Crystal; Symmetry; Method; Field gradient Vzz (Mn) [×10²¹ V/m²]; Field gradient's asymmetry (Mn); Quadrupole coupling size (Mn) [MHz]; Highest NQR line (Mn) [MHz]; Field gradient Vzz (V) [×10²¹ V/m²]; Field gradient's asymmetry (V)
Mn₂Te₆Tl₃V; C2/m; r2SCAN+rVV10; 0.47; 0.52; 3.75; 1.07; 1.26; 0.53